First-principles data

- W(CH<sub>3</sub>)<sub>6</sub>* + H* → W(CH<sub>3</sub>)<sub>5</sub>* + CH<sub>4</sub>* on Si-terminated tetragonal WSi<sub>2</sub>(112): rev-vdW-DF2 W–C distance in the transition state, breaking bond 2.47 Å, C-H bond length in the transition state (forming bond) 1.59 Å, modulus of the imaginary harmonic frequency of the transition structure on a rigid slab 1110 cm-1, net adsorbate charge at the transition state from Bader analysis -0.26 e, E<sub>ZPE</sub>(TS) − E<sub>ZPE</sub>(IS) -0.04 eV